## Rh2Ru (#139), (001) surface plane, 17.0 Å thick
HSE06 results
theoretical bandgap: 0.00 eV

## Al7P4As3 (#146), germanium replacing phosphorus (Ge_P) (site 2 of 2), site fraction 1/12
r2SCAN results
substitution energy E_sub: 2.63 eV

## CsRbBa2AsSb (P4mm)
GW (G₀W₀@HSE06) results
theoretical bandgap: 1.40 eV

## SnPb7S2Se2Te4 (I4mm)
LDA results
remark: doubtful: it includes the strain energy of another functional's geometry
E_f: -0.47 eV atom⁻¹

## Ru2WTi3 (#123), (110) surface plane, 4.3 Å thick
r2SCAN results
work function: 4.13 eV

## Ti5CuSb2 (C2/c)
PBEsol+DMFT results
max. long-lived d moment (PM state): 0.299 Bohr magnetons
maximum short-time (τ = 0) d-shell moment: 1.704 Bohr magnetons

## Ga2AuLa (#166)
PBEsol results
mean density of states in a window of roughly ±0.4 eV centred on E_F: 0.478 states/eV per atom

## NbTa2Hf3C6 (#2), neutral carbon-site vacancy (V_C) (next to 3 Hf, 2 Nb and 1 Ta), 24-atom simulation cell
r2SCAN results
mean density of states in a window of roughly ±0.4 eV centred on E_F: 0.284 states/eV per atom

## GaAl3NPAs2 (#8)
r2SCAN results
atomic volume: 18.5 Å³/atom

## Rb2NaScBr6 (I4/m), neutral H interstitial, 30-atom cell
DD-RSH-CAM results
theoretical maximum gap around the Fermi energy: 5.564 eV
theoretical energy of the lowest unoccupied state relative to the highest occupied state: 5.564 eV
net spin magnetization integrated over the cell: 1 Bohr magnetons
maximum spin magnetic moment on a single atom: 0.772 Bohr magnetons

## CoRu5Ta2 (#123)
HSE06 results
bulk modulus B_0: 305 GPa

## Au2RhSc (#119), (100) surface plane, 8.1 Å thick
r²SCAN+SOC results
remark: doubtful: it includes the strain energy of another functional's geometry
surface energy γ: 1.67 J m-2

## Sr2RuGa (R3m)
r2SCAN results
mean density of states in a window of roughly ±0.4 eV centred on E_F: 0.657 states/eV per atom

## Zr3Pd3Zn2Al (Cm), Cu substituting for Zn, 1 in 12
PBEsol results
mean density of states in a window of roughly ±0.4 eV centred on E_F: 0.680 states/eV per atom

## PdPt2Fe3 (#123), (101) surface plane, 10.4 Å thick
PBEsol results
remark: doubtful: the result may have an error that comes from the set-up or the analysis
maximum spin magnetic moment on a single atom: 3.065 Bohr magnetons

## Au5Ag4In2 (Pbam)
r2SCAN results
lowest zone-centre optic mode frequency (negative when imaginary): 18.48 cm^-1